Computed values

| Formula | Symmetry | Case | Method | Remark | Result | lab value |
|---|---|---|---|---|---|---|
| tribarium silicate | I4/mcm | sodium substituting for barium (10-fold site), 1 in 12 | HSEsol | doubtful: the run may have ended in a false, metastable or unconverged electronic or spin state | calculated largest spacing between adjacent energy levels near the Fermi level 4.657 eV; calculated E_LUMO − E_HOMO 0.000 eV; maximum local spin moment 0.269 μB | - |
| alpha-lead dioxide | - | nickel substituting for lead, 1 in 8 | HSE06 hybrid DFT | - | calculated largest spacing between adjacent energy levels near the Fermi level 0.745 eV; calculated E_LUMO − E_HOMO 0.745 eV | undoped PbO2 (β, P42/mnm): optical gap 1.7 eV |
| In2GaAlAs4 | I-42m | - | r2SCAN meta-GGA | - | calculated largest spacing between adjacent energy levels near the Fermi level 0.776 eV; calculated E_LUMO − E_HOMO 0.776 eV | - |
| LuAlB2O6 | R-3 | nitrogen substituting for oxygen, 1 in 24 | PBE0-1/3 | doubtful | calculated largest spacing between adjacent energy levels near the Fermi level 5.222 eV | - |
| Ca3Mg2Cu2P4 | P-3m1 | neutral P vacancy (7-fold site), 33-atom cell | HSE06 hybrid DFT | - | calculated largest spacing between adjacent energy levels near the Fermi level 0.639 eV; calculated E_LUMO − E_HOMO 0.000 eV | - |
| 2H-YCuO2 | P6_3/mmc | - | vdW-DF-cx | - | calculated largest spacing between adjacent energy levels near the Fermi level 2.711 eV; calculated E_LUMO − E_HOMO 2.711 eV | YCuO2 (phase not stated): optical gap 3.5 eV |
| MgNiF5 | C2/c | neutral magnesium on the nickel site, 28-atom cell | HSE06 hybrid DFT | not the ground state; doubtful | calculated largest spacing between adjacent energy levels near the Fermi level 1.543 eV | - |
| Ba2CuO2F | R-3m | neutral missing oxygen atom, 42-atom cell | HSE06 hybrid DFT | - | calculated largest spacing between adjacent energy levels near the Fermi level 2.054 eV; calculated E_LUMO − E_HOMO 2.054 eV | - |